| Compound | Symmetry | Case | Theory | Mean Ge 3d5/2 core-level binding energy from core-hole calculations [eV] | Site-to-site spread in Ge 3d5/2 binding energy (max − min) [eV] |
|---|---|---|---|---|---|
| In<sub>4</sub>Ge<sub>3</sub>Se<sub>5</sub>I<sub>2</sub> | P3m1 | element: Ge | r2SCAN, with a core hole | 29.51 | 1.58 |